First-principles data

Calculations on Cs4ZnAsP [R3m] with r²SCANh yield a formation energy referenced to the R-3m phases of Cs4ZnAs2 and Cs4ZnP2 of 0.640 meV per atom.